First-principles data

## HfAgSi (space group P-6m2)
r²SCAN results
stiffness coefficient c11: 214 GPa
stiffness coefficient c12: 149 GPa
stiffness coefficient c13: 101 GPa
stiffness coefficient c33: 186 GPa
stiffness coefficient c44: 85.8 GPa

## Sb2Se3 (space group P21/c)
r2SCAN+rVV10 results
stiffness coefficient c44: 11.4 GPa
stiffness coefficient c55: 24.4 GPa
stiffness coefficient c66: 7.8 GPa
stiffness coefficient c15: -0.2 GPa
stiffness coefficient c25: 1.0 GPa
stiffness coefficient c35: -0.9 GPa

## cobalt hydroxybromide (space group #12)
r2SCAN+U results
stiffness coefficient c11: 99.8 GPa
stiffness coefficient c12: 56.4 GPa
stiffness coefficient c13: 37.4 GPa
stiffness coefficient c22: 91.1 GPa
stiffness coefficient c23: 34.3 GPa
stiffness coefficient c33: 111 GPa

## NdTaO4 (space group P21/c)
r²SCAN results
stiffness coefficient c44: 116 GPa
stiffness coefficient c55: 59.3 GPa
stiffness coefficient c66: 9.3 GPa
stiffness coefficient c15: 8.0 GPa
stiffness coefficient c25: 16.3 GPa
stiffness coefficient c35: -12.1 GPa

## Ta2Hf2C3 (space group #12)
r²SCAN results
stiffness coefficient c46: -5.6 GPa

## GaAg4Y5 (space group #123)
r²SCAN results
stiffness coefficient c11: 105 GPa
stiffness coefficient c12: 54.4 GPa
stiffness coefficient c13: 55.8 GPa
stiffness coefficient c33: 107 GPa
stiffness coefficient c44: 37.0 GPa
stiffness coefficient c66: 37.6 GPa

## ScBiS3 (space group #11)
r2SCAN+rVV10 results
stiffness coefficient c44: 21.8 GPa
stiffness coefficient c55: 12.3 GPa
stiffness coefficient c66: 28.8 GPa
stiffness coefficient c15: 2.3 GPa
stiffness coefficient c25: 3.2 GPa
stiffness coefficient c35: 26.9 GPa

## Cu5Ge2S7 (space group C2)
r²SCAN results
stiffness coefficient c11: 134 GPa
stiffness coefficient c12: 69.3 GPa
stiffness coefficient c13: 52.7 GPa
stiffness coefficient c22: 114 GPa
stiffness coefficient c23: 72.1 GPa
stiffness coefficient c33: 127 GPa